hexagonal La2O3 (space group P-3m1), Hf on La's site next to Hf on La's site, charge +1, spin 1/2, about C1 symmetry, nucleus: O with 1 Hf at 2.02 Å and 3 La at 2.46 to 2.72 Å, part of the defect, 2.02 Å from the atom with the most spin by r2SCAN on HSE06 geometries (remark: this charge is never the stable one; in a test radical the isotropic part was over 25% off the all-electron value) -> isotropic ¹⁷O hyperfine coupling a -9.12 MHz, axial ¹⁷O hyperfine coupling b (A∥ = a + 2b) -1.15 MHz
IrAl (space group Pm$\bar{3}$m, no. 221), vanadium diffusion by exchange with a vacancy, on the Al sublattice, in a pair with one Al vacancy by r2SCAN (remark: not checked against measurements; the ideal crystal is unstable in this method) -> solute-vacancy binding energy (positive if they attract) 0.00 eV
a-InGaO (In:Ga = 2:1), O atom (of those within 4 Å) whose 1s level changes most at interstitial H (charge -1) by r2SCAN ΔSCF (remark: not checked against measurements; a learned potential made the glass; without the cell's charged background, about 0.2 eV higher per unit of positive charge; some sites aren't minima in HSE06; some sites include a lasting rearrangement of the glass; most sites probably have a lower form) -> core-level O 1s binding-energy shift (relative to its element's mean in the defect-free film, mean over 32 sites) -0.32 eV, core-level O 1s binding-energy shift (relative to its element's mean in the defect-free film, lowest of 32 sites) -0.88 eV, core-level O 1s binding-energy shift (relative to its element's mean in the defect-free film, highest of 32 sites) 0.52 eV, core-level O 1s binding-energy shift (relative to its element's mean in the defect-free film, mean over the 10 sites where it's bonded to 2 In and 1 Ga) -0.53 eV, core-level O 1s binding-energy shift (relative to its element's mean in the defect-free film, mean over the 3 sites where it's bonded to 2 In and 2 Ga) -0.23 eV, core-level O 1s binding-energy shift (relative to its element's mean in the defect-free film, mean over the 6 sites where it's bonded to 3 In) -0.26 eV
a-GaZnO (Ga:Zn = 5:1), O atom (bonded to 3 Ga; 3.38 Å from the defect) at interstitial H (charge -1; as a hydroxyl; nearest metals Ga at 2.4 Å, Ga at 2.5 Å, Ga at 2.6 Å, Ga at 2.6 Å and Ga at 2.9 Å) by r2SCAN (remark: such values missed their lab check; a learned potential made the glass; metals trap two of the electrons; includes a lasting rearrangement of the glass) -> quadrupole coupling C_Q of ¹⁷O 5.26 MHz, field-gradient asymmetry η 0.41
polar orthorhombic (Pca21) Hf0.5Zr0.5O2 with Ge on 3.12% of the cation sites and Ce on 3.12% of the cation sites, stress-free, one quasi-random Hf15Zr15GeCeO64 cell, single domain, axis 1 the long one and 3 along the polarization as counted from fluorite by LDA (remark: not checked against measurements) -> piezoelectric constant e33 -1.71 C/m², piezoelectric constant e31 -1.34 C/m², piezoelectric constant e32 -1.57 C/m², piezoelectric constant e15 -0.16 C/m², piezoelectric constant e24 0.78 C/m²
initially bare rutile SnO2(110), after replacing 1.6 O per nm² by S, simulation cell with a 1.29 nm² cross-section parallel to the surface by r2SCAN+rVV10 (remark: sensitive to the slab's thickness) -> number of broken back bonds in the cell 0
bare (110) surface of RuO$_{2}$, ordered monolayer of the thiol C12H26S (R-SH → RS* + H*, R = dodecyl, H* on a surface anion), 1-molecule cell, 2.55 molecules/nm² by optB88-vdW on rev-vdW-DF2 geometries (remark: not checked against measurements; r2SCAN+rVV10's magnetism here may be an artefact; noisy by about 0.05 eV) -> work function of the uncoated surface 5.75 eV
a-InZnO (In:Zn = 5:1), In atom (with a share of the trapped electrons; neighbours O at 2.15, 2.19, 2.25, 2.29 and 2.37 Å; nearest metal Zn at 2.88 Å; 2.88 Å from the defect) at interstitial H (charge -1; as a hydroxyl; nearest metals Zn at 2.5 Å, In at 2.7 Å, In at 2.9 Å, In at 2.9 Å and In at 3.1 Å) by HSE06 on r2SCAN geometries (remark: such values missed their lab check, which had only other elements; a learned potential made the glass; it may ionize in a larger cell; metals trap two of the electrons, and in HSE06 such forms are almost never as stable as charge +1; includes a lasting rearrangement of the glass) -> quadrupole coupling C_Q of ¹¹⁵In -183 MHz, field-gradient asymmetry η 0.46
the reaction SiI2* → SiI* + I* on Si-terminated hexagonal MoSi2(10-11) by rev-vdW-DF2 (remark: this method missed its lab check) -> energy of the transition state relative to the gas-phase reactant -2.63 eV
α-cristobalite SiO2(101) with 4.9 single silanols per nm², band of the C-H stretch of CH3 bonded to Mo (one mode per cell) at the reacting site after the step O-MoCl4* + AlMe3 → O-MoMeCl3* + AlMe2Cl (earlier: MoCl5 binds at O-H and loses Cl as HCl), 1.6 nm² cell by PBEsol (remark: not checked against measurements; the product may have lower forms) -> infrared intensity (per cell, field normal to the surface) 0.8 km/mol
an O vacancy near the interface of Al-doped HfO2/SiO2 on Si(001), 0.8 Å into the amorphous SiO2 from interface 2, the first interface of SiO2 with HfO2, total charge 0, reaction: Si-Si + a free H atom → Si• + H-Si, or a bridge of H by r2SCAN+rVV10 (remark: one path at one site in one model; may include a change elsewhere in the stack; not checked against measurements) -> reverse barrier 0.91 eV
Si-H bond cleavage of cluster SiH$_{2}$(GeH$_{3}$)-H (SiGe model) by F⁻(aq) with NH$_{4}$⁺(aq), 3 extra explicit H2O, [preassociated etchant] = 1 M, associative mechanism by ωB97M-V/SMD//B3LYP-D4 (remark: this method missed its lab check) -> gas-phase electronic part of the Gibbs energy barrier at 25 °C -12.5 kJ/mol, continuum solvation part of the Gibbs energy barrier at 25 °C 62.2 kJ/mol, zero-point part of the Gibbs energy barrier at 25 °C -1.9 kJ/mol, thermal enthalpy part of the Gibbs energy barrier at 25 °C 1.3 kJ/mol, entropic (-TΔS) part of the Gibbs energy barrier at 25 °C 45.8 kJ/mol
free-standing (101)-oriented anatase TiO$_{2}$ film (I41/amd, 6 cation layers thick), 2×1 lateral cell (39 Å²), no adsorbates, 2 substitutional Y at Ti sites and 1 V_O, dopants in the subsurface cation layer by one-shot HSE06 on r2SCAN+rVV10 orbitals and geometries (remark: not checked against measurements; the k-mesh can miss a band edge) -> ionisation energy (face near the dopants) 7.93 eV, ionisation energy (far face) 8.39 eV
cubic Sc$_{2}$O$_{3}$ (space group Ia$\bar{3}$, no. 206), Sc-vacancy-assisted migration of Sc-site Zr, path: the lowest for long-range travel, charge -2 by r2SCAN (remark: a rival form or path lies close; not checked against measurements) -> migration barrier at a hydrostatic volume change of -1.5% 2.842 eV, migration barrier at a hydrostatic volume change of +1.5% 2.992 eV, migration barrier at -2% biaxial strain in the (001) plane in the most favourable orientation 2.530 eV, migration barrier at +2% biaxial strain in the (001) plane in the most favourable orientation 2.708 eV, migration barrier at -1% strain under uniaxial stress along [110] in the most favourable orientation 2.828 eV, migration barrier at +1% strain under uniaxial stress along [110] in the most favourable orientation 2.878 eV
gaseous GeF, name: fluorogermylidyne radical by G0W0@ωB97X-D3(BJ)//ωB97X-D3(BJ) (remark: not checked against measurements) -> binding energy of occupied level 7 (counted from the highest, with levels of like energy grouped) 17.9 eV, binding energy of occupied level 8 (counted from the highest, with levels of like energy grouped) 35.6 eV
BN (space group F$\bar{4}$3m, no. 216), Si substitutional on B neighboring a C substitutional on B, lowest-energy configuration for each charge state by DD-r2SCAN (remark: the pair may not be bound; not checked against measurements) -> lowest principal value of the elastic dipole (positive if it expands the crystal) (charge +2, Fermi level at the valence band top) 14.1 eV, middle principal value of the elastic dipole (positive if it expands the crystal) (charge +2, Fermi level at the valence band top) 15.1 eV, highest principal value of the elastic dipole (positive if it expands the crystal) (charge +2, Fermi level at the valence band top) 15.8 eV